{"formula": "Al2GaAs3(010) slab", "sg": "Cmc21", "case": "film thickness 10.4 Å", "xc": "HSEsol", "electron affinity [eV]": 3.73}
{"formula": "Cd4SSe3", "sg": "Pm", "case": "Se_Cd× center (site 5 of 8), relative to the pure elements, supercell of 32 atoms", "xc": "r2SCAN+D3(BJ)", "energy of formation [eV]": 3.41}
{"formula": "Ga5AlSn", "sg": "P4/mmm", "case": "In substituting for Sn, 1 in 4", "xc": "hybrid DFT (HSE06)", "electronic density of states near the Fermi level (within about 0.4 eV) [states/eV per atom]": 0.337}
{"formula": "orthorhombic-II hafnium oxide(010) slab", "case": "film thickness 9.9 Å", "xc": "HISS+SOC", "calculated smallest valence-to-conduction band gap at the same k-point [eV]": 6.346, "experimental value": "bulk HfO2 (phase not stated): smallest direct gap 5.9 eV"}
{"formula": "AsSeCl", "sg": "P63mc", "case": "2D sheet, number of layers: 2", "xc": "rVV10", "remark": "doubtful", "electron affinity [eV]": 6.66}
{"formula": "AlCrB", "sg": "P2/m", "xc": "DFT (PBEsol)", "unit-cell parameter a [Å]": 2.849, "unit-cell parameter b [Å]": 2.848, "cell parameter along the c axis [Å]": 8.509, "mass per unit volume [g/cm³]": 4.379, "mean nearest-neighbour distance [Å]": 2.071, "average distance d_avg from Cr to the 6 nearest atoms [Å]": 2.129}
{"formula": "tungstenite (tungsten disulfide)", "sg": "P63/mmc", "case": "Zn_W center, site fraction 1/8", "xc": "DD-RSH-CAM", "largest atomic spin magnetic moment [Bohr magnetons]": 0.359}
{"formula": "SnPb2TeSe2", "sg": "Cm", "xc": "PET-OMAD-S (machine-learned potential)", "ΔHf [eV per atom]": -0.44}
{"formula": "Ag4TiSc(110) slab", "sg": "P4/mmm", "case": "film thickness 9.7 Å", "xc": "DFT (r2SCAN)", "mean nearest-neighbour distance [Å]": 2.815, "slab thickness d between the centres of the outermost atoms [Å]": 7.764, "shortest interatomic distance [Å]": 2.793}
{"formula": "TaLaSrBaO6", "sg": "Cm", "xc": "MACE-MPA-0+D3(BJ) (machine-learned potential)", "ΔHf [eV per atom]": -3.33}
{"formula": "U2Ru2Sn", "sg": "P4/mbm", "case": "Zn substituting for Sn, 1 in 6", "xc": "LDA+SOC", "remark": "doubtful: it includes the strain energy of another functional's geometry", "substitutional energy [eV]": 0.94}
{"formula": "PdCoO3", "sg": "R-3", "case": "Va_O× center, 40-atom supercell", "xc": "DFT (r2SCAN)", "mean radial shift ⟨Δr⟩ of the defect's first neighbours (negative if inward) [Å]": -0.060, "largest host-atom relaxation distance [Å]": 0.183}
{"formula": "trigonal lithium hexafluorozirconate(10-11) slab", "case": "film thickness 12.6 Å", "xc": "hybrid DFT (HSE06)", "calculated electronic band gap [eV]": 8.69}
{"formula": "CuFrCl3", "sg": "C2/c", "xc": "DFT (r2SCAN)", "calculated maximum bandgap in the neighbourhood of the Fermi energy [eV]": 3.424, "calculated E_LUMO − E_HOMO [eV]": 0.925}
{"formula": "Ti5ZrC6(010) slab", "sg": "C2/m", "case": "film thickness 13.9 Å", "xc": "hybrid DFT (HSE06)", "work function φ [eV]": 4.15}
{"formula": "Sc5Si2Sb", "sg": "Fmmm", "case": "Ti_Sc center (9-fold site), site fraction 1/20", "xc": "DFT (r2SCAN)", "unit-cell parameter a [Å]": 10.08, "unit-cell parameter b [Å]": 10.11, "cell parameter along the c axis [Å]": 12.91, "mean dopant-site bond length (CN = 9) [Å]": 2.997, "relative change in volume per atom [%]": -1.098}